First-principles data

Formula & Space group & System & Theory & Remark & Highest optical phonon frequency at Γ [1/cm] \\
\hline
Pt$_4$In$_3$Tl & Fmmm, orthorhombic & - & PET-OMAD-S (machine-learned potential) & doubtful: it relaxed to a cell whose proportions differ from the given one's by over 8%; without LO-TO splitting & 193 \\
NbS$_2$ & - & 2D sheet, +2% in-plane uniaxial strain perpendicular to the shortest lattice vector, other dimensions fixed & PBEsol & without LO-TO splitting & 398 \\